Calculated properties

When an O atom (bonded to 3 In and 1 Zn; 3.02 Å from the defect) at interstitial H (charge +1; as a hydroxyl; nearest metals Zn at 2.3 Å, Ga at 2.4 Å, Zn at 2.8 Å, In at 3.0 Å and Ga at 3.1 Å) in amorphous InGaZnO4 is calculated with r²SCAN (remark: such values missed their lab check; a learned potential made the glass; the structure isn't a minimum in HSE06; includes a lasting rearrangement of the glass), the ¹⁷O NMR quadrupolar coupling parameter C_Q is -2.32 MHz and the η (EFG) is 0.75.